Computed values

Q: What does PBEsol give for substitutional Ag on the Ru site at the Σ3 (112)[1-10] symmetric tilt grain boundary of CsCl-type RuAl (areal solute density 1/0.87 nm⁻²) (remark: not checked against measurements)?
A: The change in Griffith work of interfacial separation per solute atom (Rice-Wang, negative if embrittling), solute at the energetically preferred site on either fracture surface is -1.43 eV.